First-principles data

crystal	space group	system	method	remark	result
polar orthorhombic HfO2	No. 29	H_O defect, on the 4a site with 4 Hf + 3 O neighbours at a mean 2.33 Å	DD-RSH-CAM	the carriers may be the host's own; this method missed its lab check	(1+/1−) charge transition level above the VBM 5.66 eV; (1+/1−) charge transition level below the CBM 1.44 eV
Cu	No. 225	free-standing 1.07 nm thick (100) film, 6 atomic layers, with 7.8 O atoms/nm² adsorbed in an ordered layer on the top face	r²SCAN	-	adsorbate height h_O measured from the film's topmost atom 0.70 Å; d_min(O_ads–Cu) 1.92 Å
cubic GaP	-	Hf_Ga defect	r2SCAN with HSE06 band edges + a polaron self-interaction correction	spin-orbit coupling matters here, and is left out; less sure for a partly filled d or f shell; a charge may not be stable; this method missed its lab check	(1+/0) charge transition level above the VBM 1.49 eV; donor ionization energy (1+/0) 0.77 eV
N on O's site in amorphous InGaZnO4 (cooled at 3 K/ps)	-	Fermi level at the conduction band minimum, against ½N2 and ½O2	HSE	a learned potential made the glass; not checked against measurements, and a related check on crystals missed; a single hole may be bound too weakly	formation energy standard deviation among defect sites, charge 0 0.20 eV
Si(100)-(2×1), with one H on each dimer atom, after adsorbing 3.4 HF per nm²	-	1.18 nm² cell	r2SCAN+rVV10	a rebuilt layer, which a real surface needn't reach	average Bader charge on added F atoms coordinated to 1 Si -0.87 e; mean F-Si bond length for added F bonded to 1 Si 1.589 Å
an isolated pair of neutral Zn and Ag atoms	-	lowest electronic state found, classical scattering by the repulsive part of the potential, Zn striking Ag at rest, by laboratory energy	scalar-relativistic r2SCAN	not checked against measurements	nuclear stopping cross section at 161 eV 329 eV Å²; nuclear stopping cross section at 482 eV 623 eV Å²; nuclear stopping cross section at 1606 eV 1120 eV Å²; nuclear stopping cross section at 4818 eV 1810 eV Å²
NH2/NH-terminated a-Si3N4 (4.3 NH2 nm⁻², 4.3 NH nm⁻²)	-	etch step (*N)2SiF2 + HF(g) → (*N)SiF3 + *NH (HF breaking the Si-N back bond, with a neighbouring group of the surface as the proton's relay; once the site has reacted with 1 HF), at the Si that starts bonded to F at 1.59, F at 1.61, N at 1.73 and N at 1.75 Å, whose 1.73 Å bond breaks, 1.16 nm² cell	r2SCAN+rVV10	one patch of a glass that a learned potential made; one site of one small amorphous model; the surface is metastable, as it has a lower form	energy of the highest occupied state of the initial slab, referenced to vacuum -4.89 eV; vacuum-aligned LUMO level of the starting slab -0.87 eV
reaction cyclo[CH(Si)CHCHCHCH]* → (Cp)* + Si* on Si-terminated hexagonal MoSi2(10-11)	-	-	r2SCAN+rVV10//rev-vdW-DF2	the same calculation in rev-vdW-DF2 missed its lab check	transition-state energy relative to the adsorbed reactant 1.34 eV
reaction 3/2 Zn(C2H5)2(g) + RuOF4(g) → Ru(s) + 3/2 ZnF2(g) + 1/2 CF2O(g) + 5/2 C2H6(g) + 1/2 CO(g)	-	-	CCSD(T) with measured sublimation enthalpies	-	reaction enthalpy ΔH at T = 298 K -6.87 eV
Si substituting for Ru at the Σ5 (310)[001] symmetric tilt grain boundary in CsCl-type RuAl	-	substituting on the most open Ru site, one solute atom per 0.84 nm²	r²SCAN	not checked against measurements	E_seg relative to a substitutional site in bulk RuAl (negative if bound) -1.66 eV
clean TiN(100) surface	-	C atom (bonded to 2 O and C) of intact adsorbed EtCOOH, coverage 0.86 per nm²	r2SCAN on r2SCAN+rVV10 geometries	at best metastable, as a reacted form is lower	ground-state Bader charge of C 1.59 e; Bader charge of C with the core hole (hole charge included) 0.30 e; increase in the adsorbate's Bader electron population with the core hole (an overestimate of the charge transfer) 1.10
aqueous half-reaction [MoOF3(H2O)2] + H⁺ + e⁻ ⇌ [MoF3(OH)(H2O)2]	-	-	ωB97M-V/SMD//B3LYP-D4 with 12 explicit outer waters	the method's mean absolute error on like measurements is 0.19 V	standard reduction potential vs. SHE -0.20 V
gaseous SH(NEt2)	-	name: (diethylamido)hydridosulfur	ωB97M-V//ωB97X-D3(BJ)	not checked against measurements; spin-contaminated	VDE of the anionic complex of weakly interacting fragments 2.65 eV
FeF(CO)2⁻ + F dissociation channel of electron attachment to an isolated FeF2(CO)2 molecule	-	-	r2SCAN-D4//ωB97X-D3(BJ)	not checked against measurements	thermochemical threshold at 0 K 1.87 eV
β-Ga2O3	C2/m	S on O's site next to a vacancy of O, charge +2, on the O site with 4 Ga at 1.87 to 2.07 Å and the O site with 3 Ga at 1.84 to 1.94 Å, atom: Ga with 4 O at 1.84 to 2.16 Å and 1 S at 2.23 Å, 2.2 Å from the defect	r2SCAN ΔSCF	such values missed their lab check, which had only other elements	Ga 2p XPS chemical shift vs. the equivalent site in the defect-free crystal 0.94 eV; Ga 2p BE shift referenced to the mean over Ga sites in the pristine host 0.89 eV; initial-state component of the gallium 2p XPS chemical shift, referenced to the same crystallographic site in the defect-free host 1.23 eV; final-state relaxation contribution to the Ga 2p BE shift from the perfect-lattice value at the same site -0.29 eV
hydrogen-covered silicon (001)-2×1 surface with a single tin atom in the nearest like top-layer site without a bond to the reaction site	-	reaction H* + H* → H2(g) (recombinative desorption) at neighbouring atoms of two dimers in one row (Si-H and Si-H), 2.36 nm² cell	r2SCAN+rVV10	-	ΔE_ZPE of activation -0.10 eV; ZPE(separated products) − ZPE(initial state) -0.16 eV